| formula | space group | method | ΔHf [eV atom⁻¹] |
|---|---|---|---|
| thallium indium neptunium iodide (Tl2InNpI6) | No. 146 | r2SCAN+U | -0.97 |
| rubidium actinium tantalum oxide (Rb3AcTa2O8) | No. 164 | DFT (r2SCAN) | -2.86 |